Simulation summary

monoclinic ZrPtSSe₃ (#6), two-dimensional (2D) nanosheet, 2L
functional: r²SCAN+D3(BJ)-ATM
calculated minimum direct band gap: 0.742 eV

trigonal Zr₆VSb₂ (#157), Hᵢ⁰, calculated in a cell of 27 atoms
functional: HSE
average DOS within approximately ±0.4 eV of the Fermi level: 0.619 states/eV per atom

monoclinic La₂PdRh (#6)
functional: PBEsol+DMFT
largest long-lived d-shell local moment in the paramagnetic state: 0.032 μB
largest unscreened (instantaneous) d-shell local moment: 1.168 μB
m*/m_band: 1.018

V₂AlC MAX phase, Zr(V), 1 out of 16
functional: OFR2
average DOS within approximately ±0.4 eV of the Fermi level: 0.552 states/eV per atom

orthorhombic La₂AlSi (#38), (010) surface, 4.5 Å thick film
functional: PBEsol+SOC
workfunction: 2.92 eV

monoclinic SnSSe (#10), two-dimensional (2D) nanosheet, 1 layer thick
functional: HSE06+D3
E_vac − E_VBM: 6.76 eV

LaIr6Sn4 (P-6m2), neutral Sn vacancy (9-fold site), 33-atom cell
functional: r²SCAN
average DOS within approximately ±0.4 eV of the Fermi level: 0.602 states/eV per atom

tetragonal Hf₂Ge (#140), Ru(Hf), 1 out of 16
functional: OFR2
average DOS within approximately ±0.4 eV of the Fermi level: 0.500 states/eV per atom

hexagonal Sc₃RuCoAl₄ (#174)
functional: r²SCAN+rVV10
average DOS within approximately ±0.4 eV of the Fermi level: 0.535 states/eV per atom

rhombohedral Ir₃Zn₂ (#166), (101̄1) surface, 4.7 Å thick film
functional: SOGGA
calculated band-gap energy: 0.00 eV

Ge₉C, (010)-cut slab, roughly 8 angstroms thick
functional: r²SCAN
E_vac − E_VBM: 4.78 eV

Pb2HfTiO6 (P-1), S substituting for O (site 6 of 6), 1 in 24
functional: CAM-B3LYP
calculated maximum bandgap in the neighbourhood of the Fermi energy: 6.809 eV
calculated E_gap (HOMO-LUMO): 6.809 eV

Pt (Fm-3m), (311) surface, 5.9 Å film
functional: MEAM (force field)
specific surface energy: 1.57 J m⁻²
experiment: Pt (Fm-3m): mean surface energy = 2.28 J/m² (solid at melting point)

tetragonal Y₅Bi₄S (#87), (110) surface, 20.4 Å thick film
functional: r²SCAN
workfunction: 3.77 eV

tetragonal WNi₂Cu (#123), (110) surface, 5.6 Å thick film
functional: r²SCAN
workfunction: 4.69 eV

tetragonal Hg₂GeTe₄ (#82), Au(Hg) (site 2 of 2), 1 out of 10
functional: SCAN
remark: doubtful: it includes the strain energy of another functional's geometry
substitution energy E_sub: 0.35 eV

cubic IrSn₂ (#225), Sc(Ir), 1 out of 8
functional: r²SCAN
unit cell dimension a: 6.434 Å
⟨d⟩ from the doped site to its 8 NNs: 2.945 Å
relative variation of the volume per atom: 3.139 %

tetragonal Cs₂GeF₂Cl₄ (#139), (100) surface, 14.0 Å thick film
functional: HSE
specific surface energy: 0.09 J m⁻²

rhombohedral ordered CoGe₀.₆₂₅Si₀.₃₇₅ (#146), Pd(Co) (site 4 of 4), 1 out of 16
functional: vdW-DF-cx
average DOS within approximately ±0.4 eV of the Fermi level: 0.395 states/eV per atom

orthorhombic YMoN₃ (#26)
functional: SevenNet-l3i5 (machine-learned potential)
heat of formation: -0.87 eV atom⁻¹

monoclinic CrTeSe₄ (#10)
functional: PBEsol+DMFT
largest long-lived d-shell local moment in the paramagnetic state: 2.898 μB
largest unscreened (instantaneous) d-shell local moment: 3.206 μB

Hf₂ZrS₄Se₂, V(Zr)⁰ in a sheet, calculated in a cell of 36 atoms
functional: GGA-PBEsol
remark: doubtful: the moment doesn't fit the electron count, so bands are partly filled on this k-mesh
net spin magnetic moment per cell: 0.930 μB
largest local spin magnetic moment μ_spin: 0.157 μB

MnPtCo2Ni4B8 (Cm)
functional: r²SCAN
heat of formation: -0.21 eV atom⁻¹

Pb3Sn3S2Se4 (P-3m1), (10-10) surface, 7.3 Å film
functional: HSE
E_vac − E_VBM: 5.22 eV

trigonal SrMnAsO₆ (#149)
functional: r²SCAN
average DOS within approximately ±0.4 eV of the Fermi level: 0.287 states/eV per atom
DOS spin polarization near EF: 96.84 %
largest local spin magnetic moment μ_spin: 2.219 μB

hexagonal K₃AgF₄ (#194)
functional: optB88-vdW
remark: doubtful: it includes the strain energy of another functional's geometry
heat of formation: -2.58 eV atom⁻¹

Sr4BiTe2Br (I4/mmm), (100) surface, 9.9 Å film
functional: HSE
calculated minimum direct band gap: 1.681 eV

monoclinic RbAg₃Te₂ (#12), (110) surface, 8.7 Å thick film
functional: r²SCAN
E_vac − E_VBM: 4.04 eV

orthorhombic LaLuCr₂CSi₂ (#63)
functional: r²SCAN
average Lu nearest-neighbor distance: 2.336 Å

rhombohedral SnTe₂ (#166), two-dimensional (2D) nanosheet, 1 layer thick
functional: HSE06+D3(BJ)
average DOS within approximately ±0.2 eV of the Fermi level: 0.269 states/eV per atom

monoclinic CuAg₃Zn₂Zr₂Se₈ (#5)
functional: HSE
remark: doubtful: it includes the strain energy of another functional's geometry
E_mix (ref. Cu₂ZnZrSe₄ and Ag₂ZnZrSe₄, both Fmm2): 10.96 meV atom⁻¹

MgCd2Se3 (P1), Bi substituting for Se (site 1 of 6), 1 in 12
functional: HSE
calculated E_gap (HOMO-LUMO): 0.000 eV
largest local spin magnetic moment μ_spin: 0.331 μB